Q: What does PET-MAD-S 1.6 (machine-learned potential) give for tetragonal Au1 Cd2 La1 Pt1 (#129)?
A: The average volume per atom is 22.7 Å^3/atom.

Task: estimate the PBEsol result for monoclinic Ba1 Sb3 (#14) (biaxially strained by -1.2% in the (001) plane).
Answer: average volume per atom 34.3 Å^3/atom

Q: What does PBEsol give for cubic Mo15 Nb1 (#221)?
A: The lowest zone-centre optic mode frequency (negative when imaginary) is 146.5 1/cm.

Task: estimate the PBEsol result for monoclinic Mg4 Ni1 O5 (#12) (parallel (FM) spin order).
Answer: lattice parameter a 9.818 angstrom, b 2.973 angstrom, cell parameter along the c axis 7.249 angstrom, crystallographic density Dx 4.250 g/cm³ and average distance from each atom to its closest neighbor 2.081 angstrom

Q: What does revTPSS give for tetragonal Al3 Cu2 Pd1 (#123) (biaxially strained by +1.6% in the (001) plane)?
A: The DOS near EF (about ±0.2 eV) is 0.257 states/eV per atom.

Task: estimate the MACE-MPA-0 (machine-learned potential) result for tetragonal Fe2 Lu2 O3 Se2 (#139).
Answer: bulk modulus B0 74 GPa

Task: estimate the LDA result for monoclinic Al2 Sn4 Sr3 (#12).
Answer: average volume per atom 27.8 Å^3/atom

Q: What does N12 give for Cd4MnS4Se (I-4) (no spin) (remark: doubtful: it includes the strain energy of another functional's geometry)?
A: The total energy relative to the ferromagnetically initialized calculation is 1468 meV per Mn atom.

Q: What does r²SCAN give for cubic In2 Lu6 O1 (#225)?
A: The average volume per atom is 23.1 Å^3/atom.

Task: estimate the rev-vdW-DF2 result for trigonal Pt3 S4 Se6 Ti2 (#156).
Answer: crystallographic density Dx 6.927 g/cm³, average distance from each atom to its closest neighbor 2.488 angstrom, lattice parameter a 3.629 angstrom, cell parameter along the c axis 26.97 angstrom and average of the 6 shortest interatomic distances from the Ti site 2.505 angstrom

Q: What does r2SCAN+D4 give for rhombohedral Al3 As7 Ga3 In1 (#160) (biaxially strained by -2.25% in the (0001) plane)?
A: The average electron effective mass is 0.09 m0.

Task: estimate the r²SCAN result for orthorhombic Cu2 Pb1 Se2 Te1 (#44).
Answer: ΔHf -0.23 eV/atom

Task: estimate the HSE06+D3(BJ) result for monoclinic C₈H₆Se₂ (#14) (at 1.5 GPa).
Answer: lowest zone-centre optic mode frequency (negative when imaginary) 41.29 1/cm

Task: estimate the HSE06@PBE result for a two-dimensional structure of Mo1 S3 Te1 W1.
Answer: calculated band gap Eg 1.86 eV

Task: estimate the PBEsol result for Hf2FeGe (Cmcm).
Answer: DOS near EF (about ±0.2 eV) 0.509 states/eV per atom, spin polarization P close to the Fermi level 5.91 % and largest local magnetic moment (spin contribution) 0.646 μ_B

Q: What does HSE06 give for hexagonal B2 N3 Sc1 (#176)?
A: The calculated Eg^dir is 3.183 eV and the hole eff. mass (directional harmonic avg.) is 1.020 m0.